With GGA-PBE, we obtain for Mg3Sn (P63/mmc) a volume per atom of 23.0 Å3/atom.